Computed values

[r2SCAN] CNTi2 (I41/amd), Ti-vacancy-assisted migration of Ti-site K, an ordered alloy: Bader charge of K (in the lowest state) = 0.62 e, magnetic moment of K (in the lowest state) = 0 μB, relaxation volume (in the lowest state) = 7.4 Å³, shortest K-N distance (in the lowest state) = 2.33 Å, shortest K-C distance (in the lowest state) = 2.55 Å, shortest K-Ti distance (in the lowest state) = 2.72 Å